First-principles data

We ran rVV10 on a sheet of HfSn4SSe9 (Cm) (2 layers) and found that its cleaving energy is 0.4 J m-2.